Computed values

According to hybrid DFT (HSE06), a (100)-cut slab of AuGeTe4 (roughly 10 angstroms thick, using the ordered phase's crystallographic axes) has a theoretical band gap of 0.00 eV.
According to DFT (r2SCAN), a Mg substitutional on Cu in infinite-layer CaCuO2 (25% Mg substitution) has a lattice constant a of 3.864 Å, a lattice constant c of 3.155 Å, a mean distance from the doped site to its 4 nearest neighbours of 1.966 Å and a change in volume per atom of 1.300 %.
At the DFT-PBEsol level, a CuTiGe(010) slab in Pnma, orthorhombic (9.5-Å-thick slab) shows a surface energy of 2.00 J/m².
According to SCAN+rVV10, CaZn3Ga in I4mm, tetragonal has a density of states within about 0.2 eV of the Fermi level of 0.384 states/eV per atom.
According to r2SCAN+SOC, a MnCo(100) slab in Pmma, orthorhombic (5.8-Å-thick slab) has a density of states within about 0.2 eV of the Fermi level of 1.182 states/eV per atom, a largest spin moment on one atom of 3.497 μB and a largest orbital moment on one atom, in size of 0.073 μB.
According to DFT-PBEsol, an Y3Pt2Ni(110) slab in P4/mmm, tetragonal (12.1-Å-thick slab) has a density of states within about 0.2 eV of the Fermi level of 0.663 states/eV per atom.
According to DFT-PBEsol, the (110) surface of Ti4Fe5Al in P4/mmm (8.2 Å film) has a density of states within about 0.2 eV of the Fermi level of 0.935 states/eV per atom, a spin polarisation near the Fermi level of -42.15 % and a largest spin moment on one atom of 1.486 μB.
According to DFT-PBEsol, NbAu2Zn3 in P4/mmm has a density of states within about 0.2 eV of the Fermi level of 0.405 states/eV per atom, a shear modulus (Hill average) of 39.35 GPa, a Young's modulus (Hill average) of 108.5 GPa, an elastic constant C11 of 216.2 GPa, an elastic constant C12 of 110.7 GPa and an elastic constant C13 of 133.1 GPa.